When SrCoSn2Ge (I4mm) is calculated with PET-OMat-S (machine-learned potential) (remark: without LO-TO splitting), the highest optical phonon frequency at Γ is 263 cm⁻¹.